Calculated properties

Q: What does HISS give for interstitial Pt in alpha-Al2O3 (space group R-3c) (net spin 1 μB at charge +1 and 0 μB at charge 0) (remark: one vibration describes it poorly; such barriers missed their lab check, and real ones can be far lower)?
A: The Marcus barrier for valence-band hole capture by the 0 charge state is 0.82 eV.

Q: What does r²SCAN give for Sn on In's site next to a vacancy of O in bixbyite In2O3 (space group Ia-3) (on the In site with 6 O neighbours at a mean 2.19 Å, net spin 1 μB at charge +2 and 0 μB at charge +1) (remark: one charge is never the lowest (negative U); the pair isn't bound at some charges; the host also self-traps holes; from an extrapolated curve; such barriers missed their lab check, and real ones can be far lower)?
A: The Marcus barrier for valence-band hole capture by the +1 charge state is 0.20 eV.

Task: estimate the HSE result for the (C<sub>i</sub> + Sb<sub>Si</sub>) complex in diamond cubic silicon (net spin 0 μB at charge +1 and 1 μB at charge 0) (remark: other motions may carry the capture; such barriers missed their lab check, and real ones can be far lower).
Answer: Marcus barrier for conduction-band electron capture by the +1 charge state 0.19 eV

Q: What does HSE give for the point defect Tc<sub>Zr</sub> in monoclinic zirconium dioxide (space group P2<sub>1</sub>/c) (net spin 2 μB at charge -3 and 1 μB at charge -4, in a metastable form at charge -4) (remark: one charge is never the lowest (negative U); the spin is unsure; one charge would lose its carrier to a band; from an extrapolated curve; such barriers missed their lab check, and real ones can be far lower)?
A: The Marcus barrier for conduction-band electron capture by the -3 charge state is 0.30 eV.